DFT results

| crystal | symmetry | case | method | result |
|---|---|---|---|---|
| FeRuTe2Se2 | Pm | - | r2SCAN+rVV10 | formation energy -0.32 eV per atom |
| gold tantalum telluride (Au3TaTe4) | P-43m | temperature: 600, bands: hse06, carriers: holes, doping: 19 | AMSET without the carriers' screening of phonons (r2SCAN's bands fitted to HSE06's, with spin-orbit coupling) | Seebeck coefficient with 10¹⁹ holes per cm³ at 600 K by AMSET 319 μV/K; peak power factor with holes at 600 K by AMSET 22.0 μW/(cm K²); peak power factor with holes at 600 K by AMSET along the best axis 22.0 μW/(cm K²); ratio of the best axis's peak power factor with holes at 600 K by AMSET to the worst axis's at that doping 1.0; peak figure of merit with holes at 600 K for an assumed lattice 0.84 |
| AuGeSiP3 | Cc | (021) surface | r2SCAN+rVV10 | surface energy 0.77 J/m² |
| WTeSe | Pnma | - | HSE06+D3 | density 10.12 g/cm³; energy above competing phases 95 meV/atom |
| copper dithiocyanate | P-1 | - | r2SCAN+rVV10 | net magnetic moment 0.00 μB per atom |
| platinum gold telluride (PtAuTe2) | R3m | spin-orbit: if heavy | Ziman's formula (on r2SCAN's electron-phonon coupling, with PBEsol's spin-orbit correction) | rise of the phonon-limited resistivity with temperature at 300 K in r2SCAN, with any correction for spin-orbit coupling 0.345 % per K |
| CsRbHfWB2O9 | P21 | - | r2SCAN, of the electrons alone, at long wavelengths | birefringence 0.018; refractive index 1.620 |
| mercury tungsten sulfide (HgWS2) | P-3m1 | - | r2SCAN+rVV10 with the gap of HSE06, with independent particles | film's extinction coefficient k at 193 nm 2.08; film's refractive index n at 193 nm 2.15; thickness for an optical density of 3 at 193 nm 50 nm |